DFT results

compound, case, theory, remark, result
4H-CSi, "complex of silicon-site aluminum and fluorine in an interstitial position, 4H polytype, charge 0, Cs symmetry, local vibrational mode: the 3rd highest of 4, mostly of atoms other than the defect's F and Al, in a phonon gap", r²SCAN, "its lab check passed, but had no case like this", vibrational frequency in the harmonic approximation 703 cm-1; harmonic wavenumber for ¹²C → ¹³C isotopic substitution at a site 2.36 Å from the Al atom of the defect 685 cm-1
clean Ru(0001), "reaction [C4H10O3P]H* + Hf(NEtMe)4 → [C4H10O3P]Hf(NEtMe)3* + HNEtMe (Hf(NEtMe)4 = tetrakis(ethylmethylamido)hafnium) at a full inhibitor layer of butylphosphonic acid (bound by BuPO3H2 → PC4H10O3* + ½ H2; 5.7 per nm²), 1.57 nm² cell", optB88-vdW//r²SCAN+rVV10, "not checked against measurements; a lower path may exist; from a constrained structure, not a true saddle; the reference layer relaxed to a lower form", "transition-state level, with the zero of energy at the separated reactants 6.31 eV; reaction barrier from the adsorbed state 7.24 eV"